With RPBE//rev-vdW-DF2, we obtain for atomic Al adsorbed on Al/Ni-terminated NiAl(110) precovered with 12.2 Al per nm² (1.64 nm² cell) (remark: the same calculation in rev-vdW-DF2 missed its lab check on clean surfaces; the surface itself rearranges; the clean surface's cell may differ in width) a change in adsorbate binding energy from the clean surface (positive = weakened, negative = strengthened) of -0.58 eV. Calculations on atomic O coadsorbed with Cp on Rh(111) (Cp preadsorbed at 1.3 per nm²) (1.57 nm² cell) with RPBE//rev-vdW-DF2 (remark: the same calculation in rev-vdW-DF2 missed its lab check on clean surfaces; the clean surface's cell may differ in width) yield a change in adsorbate binding energy from the clean surface (positive = weakened, negative = strengthened) of 0.04 eV. With RPBE//rev-vdW-DF2, we obtain for PF3 on Co/Si-terminated CoSi(100) with 15.4 preadsorbed Si atoms per nm² (1.56 nm² cell) (remark: the same calculation in rev-vdW-DF2 missed its lab check on clean surfaces; the layer is metastable; the clean surface's cell may differ in width; it binds differently on the clean surface) a change in adsorbate binding energy from the clean surface (positive = weakened, negative = strengthened) of 1.40 eV. With RPBE//rev-vdW-DF2, we obtain for HCl(ads) on Cl-precovered Ru(0001) with an Cl areal density of 6.9 × 10^14 cm⁻² (1.02 nm² cell) (remark: the same calculation in rev-vdW-DF2 missed its lab check on clean surfaces; an adsorbed state may be short-lived; it binds differently on the clean surface) a change in adsorbate binding energy from the clean surface (positive = weakened, negative = strengthened) of -0.10 eV. Calculations on C_ads on C54-TiSi2(111) with Si termination and a preadsorbed Si areal density of 13.2 nm⁻² (1.36 nm² cell) with optB88-vdW//rev-vdW-DF2 (remark: the same calculation in rev-vdW-DF2 missed its lab check on clean surfaces; the surface itself rearranges; the search may have missed a lower arrangement of the layer) yield a change in adsorbate binding energy from the clean surface (positive = weakened, negative = strengthened) of -0.08 eV. Calculations on Co(acac)2 adsorbed on Si-terminated CoSi2(111) precovered with 4.0 Si per nm² (1.49 nm² cell, acac: acetylacetonate) with rev-vdW-DF2 (remark: this method missed its lab check on clean surfaces; it binds differently on the clean surface) yield a change in adsorbate binding energy from the clean surface (positive = weakened, negative = strengthened) of -0.12 eV. Calculations on SiH3 adsorbed on Mo(110) precovered with 2.9 (CH3)3CN per nm² (1.75 nm² cell) with r2SCAN+rVV10//rev-vdW-DF2 (remark: the same calculation in rev-vdW-DF2 missed its lab check on clean surfaces; an adsorbed state may be short-lived; the clean surface's cell may differ in width) yield a change in adsorbate binding energy from the clean surface (positive = weakened, negative = strengthened) of 0.12 eV. Calculations on Al(CH3)3 adsorbed on Al-terminated RuAl(100) precovered with 2.5 acac per nm² (1.61 nm² cell, acac: acetylacetonate) with r2SCAN+rVV10//rev-vdW-DF2 (remark: the same calculation in rev-vdW-DF2 missed its lab check on clean surfaces; the clean surface's cell may differ in width; it binds differently on the clean surface) yield a change in adsorbate binding energy from the clean surface (positive = weakened, negative = strengthened) of -0.01 eV. With RPBE//rev-vdW-DF2, we obtain for HCHO adsorbed on the MeCp-precovered Ir(111) surface (1.9 MeCp/nm²) (1.61 nm² cell) (remark: the same calculation in rev-vdW-DF2 missed its lab check on clean surfaces; an adsorbed state may be short-lived; the clean surface's cell may differ in width) a change in adsorbate binding energy from the clean surface (positive = weakened, negative = strengthened) of 0.14 eV. Calculations on SiH3Cl_ad on the Si termination of tetragonal MoSi2(112) already bearing Mo adatoms at an areal density of 19.4 nm⁻² (1.24 nm² cell) with r2SCAN+rVV10//rev-vdW-DF2 (remark: the same calculation in rev-vdW-DF2 missed its lab check on clean surfaces; an adsorbed state may be short-lived; it may split as it lands; it binds differently on the clean surface) yield a change in adsorbate binding energy from the clean surface (positive = weakened, negative = strengthened) of -0.68 eV. With rev-vdW-DF2, we obtain for Al(CH3)2Cl adsorbed on Al-terminated γ-TiAl(110) precovered with 8.8 Cl per nm² (1.37 nm² cell) (remark: this method missed its lab check on clean surfaces; the surface itself rearranges; the layer rearranges into a lower form than its reference; an adsorbed state may be short-lived; the search may have missed a lower arrangement of the layer; may include a further rebuilding of the surface; the layer is metastable; it binds differently on the clean surface) a change in adsorbate binding energy from the clean surface (positive = weakened, negative = strengthened) of 0.94 eV. With r2SCAN+rVV10//rev-vdW-DF2, we obtain for AlH3(N(CH3)3) adsorbed on Al-terminated θ-CuAl2(001) precovered with 1.1 dmap per nm² (1.83 nm² cell, dmap: 1-dimethylamino-2-propoxide) (remark: the same calculation in rev-vdW-DF2 missed its lab check on clean surfaces; the surface itself rearranges; the clean surface's cell may differ in width) a change in adsorbate binding energy from the clean surface (positive = weakened, negative = strengthened) of 0.22 eV. With RPBE//rev-vdW-DF2, we obtain for SiH4 adsorbed on Ni/Si-terminated NiSi(111) precovered with 0.6 iPr-dad per nm² (1.54 nm² cell, iPr-dad: 1,4-diisopropyl-1,4-diazabutadiene) (remark: the same calculation in rev-vdW-DF2 missed its lab check on clean surfaces; the clean surface's cell may differ in width) a change in adsorbate binding energy from the clean surface (positive = weakened, negative = strengthened) of 0.00 eV.